With PBEsol, we obtain for NiCu8Ga6 (R-3) an energy of formation of -0.1 eV per atom.
With MACE-MPA-0 (machine-learned potential), we obtain for the rhombohedral Al$_5$P$_3$AsSb(11$\bar{2}$0) surface (No. 160) (film thickness 6.0 Å) a surface energy of 0.6 J/m².